First-principles data

Task: estimate the GGA-PBE result for HfZr3N4 (C2/m).
Answer: density of states within about 0.4 eV of the Fermi level 0.323 states/eV per atom

Q: What does GGA-PBEsol give for a slab cut parallel to the (110) plane of ZnSe (thickness ≈ 10 Å)?
A: The lattice constant a is 3.981 Å, the lattice constant b is 5.631 Å, the mean distance to the nearest neighbour is 2.401 Å and the height between the outermost atoms is 8.299 Å.